Simulation summary

We ran DFT (r2SCAN) on Rb3KMo2O8 (P-3m1) and found that its electron effective mass in the ab plane is 4.1 m0 and its me* along c is 5.7 m0.

We ran r2SCAN+rVV10 on Mn2IrS6 (P-1) and found that its electron effective mass at 6° from the a axis is 1.0 m0 and its electron m* at 6° relative to [111] is 1.8 m0.

We ran r2SCAN+rVV10 on Cs₃HoSb₂ (Ibam, no. 72) and found that its electron effective mass along [100] is 0.41 m0, its effective electron mass in the b direction is 0.58 m0 and its me* along c is 0.64 m0.

We ran r2SCAN+U on LiLa2CrO6 (P-1) and found that its electron m* at 4° relative to [110] is 5.3 m0 and its electron m* at 4° relative to [1−10] is 6.9 m0.

When HgSnBrCl (Pm) is calculated with r2SCAN+rVV10, the effective electron mass in the b direction is 0.37 m0, the electron effective mass at 19° from the a axis is 0.48 m0 and the me* (19° from c*) is 0.60 m0.

We ran r2SCAN+U on CaCrP₂O₇ (P-1, no. 2) and found that its electron effective mass me* (2° off the b-axis) is 12 m0.

We ran r2SCAN+rVV10 on CsP (P2₁2₁2₁, no. 19) and found that its electron effective mass along [100] is 0.34 m0, its me* along c is 0.67 m0 and its effective electron mass in the b direction is 2.8 m0.

When La₂BiInO₇ (Imma, no. 74) is calculated with DFT (r2SCAN), the electron effective mass along [100] is 0.42 m0, the me* along c is 0.48 m0 and the effective electron mass in the b direction is 0.51 m0.

We ran r2SCAN+U on double perovskite Ca₂FeOsO₆ (P2₁/c, no. 14) and found that its effective electron mass in the b direction is 2.1 m0, its me* (3° from c*) is 3.5 m0 and its electron effective mass at 3° from the a axis is 4.7 m0.

When Sr2GaAsTe5 (Cmc21) is calculated with r2SCAN+rVV10, the electron effective mass along [100] is 0.15 m0, the me* along c is 0.37 m0 and the effective electron mass in the b direction is 0.87 m0.

When Sr₂Ti₃O₈ (C2/m, no. 12) is calculated with DFT (r2SCAN), the effective electron mass in the b direction is 1.2 m0, the me* (6° from [001]) is 4.0 m0 and the electron effective mass at 6° from the normal to the bc plane is 16 m0.

We ran r2SCAN+rVV10 on RbAgPo (P6₃/mmc, no. 194) and found that its electron effective mass in the ab plane is 0.019 m0 and its me* along c is 0.34 m0.

When Tl₂HfTe₃O₁₂ (R-3m, no. 166) is calculated with DFT (r2SCAN), the electron effective mass in the ab plane is 0.55 m0 and the me* along c is 0.48 m0.

When CsLi₂Br₂Cl (Cmcm, no. 63) is calculated with r2SCAN+rVV10, the electron effective mass along [100] is 0.39 m0, the effective electron mass in the b direction is 0.39 m0 and the me* along c is 0.42 m0.

We ran DFT (r2SCAN) on Sr₃InAlO₆ (R-3c, no. 167) and found that its electron effective mass in the ab plane is 0.48 m0 and its me* along c is 0.32 m0.

We ran DFT (r2SCAN) on orthorhombic Y2TiO5 (Pnma) and found that its effective electron mass in the b direction is 1.5 m0 and its me* along c is 1.8 m0.